Calculated properties

Compound  Symmetry  System  Method  Remark  Result
TlGaI4  P2_1/c, no. 14  (001) face, terminated by I over I  r2SCAN+rVV10  -  outer atoms move out from slab middle (I) -0.04 Å
orthorhombic La2TiO5  -  substitutional Mn on the Ti site (Mn_Ti)  r2SCAN with HSE06 band edges  further charges may be stable  unpaired electrons (charge +1) 2; unpaired electrons (charge 0) 3; unpaired electrons (charge -1) 4; unpaired electrons (charge -2) 5
monoclinic HfO2  -  substitutional S on the O site adjacent to substitutional Sr on the Hf site (S_O–Sr_Hf)  PBE0  -  transition level above valence band (+2/0) 2.47 eV; transition level above valence band (0/-2) 3.00 eV
SrCaF4  R-3m, no. 166  (01-15) face, terminated by F over Sr, from the bulk band edges  r2SCAN meta-GGA  -  electron affinity -0.10 eV